Calculated properties

## PtRu₃ in Pm3̄m, no. 221
HSEsol results
lowest zone-centre optic mode frequency (negative when imaginary): 144.5 cm⁻¹

## ordered AlP₀.₇₅As₀.₂₅ in I4̄2m, no. 121
DFT (PBEsol) results
lowest zone-centre optic mode frequency (negative when imaginary): 119.5 cm⁻¹
mean electronic dielectric constant ε∞: 8.618
mean phonon thermal conductivity κph at a temperature of 300 K: 39.58 W/(m K)
κL perpendicular to c at 300 K: 40.52 W/(m K)
phonon thermal conductivity along the c-axis at 300 K: 37.70 W/(m K)
lattice thermal conductivity (κxx + κyy + κzz)/3 at 300 K with one isotope per element: 39.58 W/(m K)